First-principles data

a calculation of effective masses (r2SCAN on HSE06's structure, without spin-orbit coupling) predicts that monoclinic Sc4Ni5Mg10O21 (C2/m) (remark: or more) has a m*_e along the heaviest axis of 50 mₑ and a highest hole effective mass in any crystal direction of 50 mₑ.
r2SCAN+rVV10 gives monoclinic TiBiNaO4 (P21/c) (remark: or more) a m*_e along the heaviest axis of 50 mₑ and a highest hole effective mass in any crystal direction of 50 mₑ.
r2SCAN+rVV10 predicts that tetragonal NH4Rb4Mn2Cl9 (I-4m2) (remark: or more) has a m*_e along the heaviest axis of 50 mₑ and a highest hole effective mass in any crystal direction of 50 mₑ.
r2SCAN+rVV10 predicts that monoclinic TiBiLiO4 (P21/c) (remark: or more) has a m*_e along the heaviest axis of 50 mₑ.
r2SCAN+rVV10 predicts that monoclinic Ti2Bi2TlNaO8 (P21) (remark: or more) has a m*_e along the heaviest axis of 50 mₑ.
r2SCAN+rVV10 gives trigonal Mg5O5HF (P-3m1) (remark: or more) a m*_e along the heaviest axis of 50 mₑ and a highest hole effective mass in any crystal direction of 50 mₑ.